r²SCAN run on Ca4PCl5 [C2/m] finished: shortest distance from Ca to its first shell of neighbours = 2.726 Å, longest distance from Ca to its first shell of neighbours = 2.906 Å
DD-PBE0 run on HgBr3 [C2] finished: calculated band gap = 3.72 eV
LDA run on Ru2CuAl [P4/mmm] finished: bulk modulus = 246 GPa
r²SCAN run on FrAlS2 [C2/c] finished: electron effective mass = 0.30 m_e